DFT results

W(NtBu)2(NMe2)2 adsorbed on bare Pd(111), coverage 0.61 per nm², intact
functional: vdW-DF2
remark: may include a relaxation of the slab itself
shortest adsorbate–surface N–Pd distance: 2.25 Å